{"formula": "C4 Co1 Sc3 (1 0 0)", "sg": "Immm", "xc": "r2SCAN meta-GGA", "specific surface energy [J m⁻²]": 2.3}
{"formula": "Hf7Cu10", "sg": "Cmce", "case": "(110) surface", "xc": "r2SCAN meta-GGA", "specific surface energy [J m⁻²]": 2.1}
{"formula": "LaPd2GaSi", "sg": "P4/nmm", "case": "(201) surface", "xc": "r2SCAN meta-GGA", "specific surface energy [J m⁻²]": 1.3}
{"formula": "B2 ScMg (1 1 0)", "xc": "r2SCAN meta-GGA", "specific surface energy [J m⁻²]": 1.2}